First-principles data

Formula  Symmetry  Case  Method  Remark  Isotropic component of the aluminum-27 hyperfine interaction [MHz]  ²⁷Al anisotropic hyperfine constant b (A∥ = a + 2b) [MHz]
wurtzite AlN  P63mc  Ti on Al's site next to Zn on Al's site, charge -1, spin 1/2, about Cs symmetry, nucleus: Al with 4 N at 1.85 to 1.90 Å, 3.19 Å from the atom with the most spin, mean of 2 alike  PBEsol on HSE06 geometries  the isotropic part lacks core polarization  13.9  1.05
α-Al2O3  R-3c  (Zr_Al + Zr_Al) complex, charge -1, spin 1/2, about Ci symmetry, nucleus: Al with 6 O at 1.83 to 2.11 Å, 2.77 Å from the atom with the most spin, mean of 2 alike  HSE06  the isotropic part lacks core polarization  5.25  0.71